Simulation summary

Compound, Space group, System, Theory, Result, experimental value
wurtzite-kesterite Ag₂ZnSiS₄, -, "+3% (010) biaxial strain, out-of-plane dimension fixed", DD-r²SCANH+SOC, theoretical smallest valence-to-conduction band gap at the same k-point 3.342 eV, "unstrained Ag2ZnSiS4 (monoclinic, Pc): band gap 3.28 eV (direct)"
Ga₇PAs₆, I-4m2, -, MACE-MPA-0 (machine-learned potential), "stiffness matrix element C44 47.42 GPa; isotropic Poisson ratio (VRH) 0.276; theoretical Vickers hardness (H_v, empirical model) 5.373 GPa; polycrystalline longitudinal sound velocity 4.820 km/s; polycrystalline shear wave velocity 2.682 km/s; θ_D^el 311.7 K", -
HfNb₃Ru₂, P4/mmm, -, DFT (LDA), N(E) within ~0.4 eV of E_F 1.059 states/eV per atom, -
K2LuAlO4, P2/m, -, DFT (r2SCAN), orientationally averaged effective hole mass (harmonic average) 1.425 m_e, -